Simulation summary

According to r²SCAN, Co3NiIn6 (Cm) has a maximum local magnetic moment of 1.49 μB, a saturation magnetisation μ_0M_s of 0.00 T and an absolute value of the spin polarization at EF of 0.00 %.